Simulation summary

We ran HSE06 on the (112) surface of Ti$_2$Pt$_2$AlSb (I$\bar{4}$2d, tetragonal) (top layer AlSb, then Pt, from the bulk band edges) and found that its E$_{vac}$ − E$_{CBM}$ is 3.73 eV.
When Sb on Ge's site in BeGeN2 (Pna21) is calculated with HSE06, the (+/−) level relative to the valence band maximum is 3.74 eV and the (+/−) level's depth below the conduction band minimum is 1.29 eV.
When the (001) surface of Yb$_3$Pd$_2$Ga$_9$ (Immm, orthorhombic) (top layer Yb, then 2 Ga) is calculated with r2SCAN, the work function φ is 3.52 eV.
When the (100) surface of CaGa$_4$O$_7$ (C2/c, monoclinic) (top layer O, then Ga) is calculated with r2SCAN, the perpendicular relaxation of the outermost oxygen atoms away from the slab's central plane is -0.09 Å.